| Crystal | Space group | Functional | Formation enthalpy [eV/atom] |
|---|---|---|---|
| TaNb2Al9 | Immm | r2SCAN | -0.5 |